r²SCAN+rVV10 predicts that Ba3ZnO4 in #62 (temperature: 300) has a r2SCAN-BTE phonon thermal conductivity at 300 K, maximised over all directions of 0.96 W/(m·K), a lattice contribution to the thermal conductivity at 300 K (directional average, single isotope per element, r2SCAN + BTE) of 0.88 W/(m·K), a four-phonon scattering rate of heat-carrying phonons normalized to their total rate at 300 K (Boltzmann equation, r2SCAN functional) of 21.0 %, a cutoff MFP giving half of the total lattice thermal conductivity at 300 K by the BTE with the r2SCAN meta-GGA of 1.5 nm, a lattice thermal conductivity along the a axis at 300 K from the Boltzmann transport equation with r2SCAN of 0.92 W/(m·K) and a lattice thermal conductivity along the b axis at 300 K (BTE, r2SCAN) of 0.96 W/(m·K).